DFT results

Sb2AsSe2 (space group C2/m); r2SCAN+rVV10; E$_{form}$: -0.20 eV/atom
TaNbO4 (space group C2/m); HSE06 hybrid DFT; E$_{form}$: -2.61 eV/atom